- La4FeSb2S10 [Pbcm], on the r2SCAN structure: r²SCANh calculated direct gap Eg^dir 1.54 eV